- monoclinic As4Se2S3 (C2/c): r²SCAN+rVV10 shifted to the HSE06 gap index of refraction at 589 nm almost perpendicular to the ab-plane 3.09, refractive index at 589 nm for light polarized along b 3.30, 589 nm refractive index along an indicatrix axis inclined at 8° to a 4.46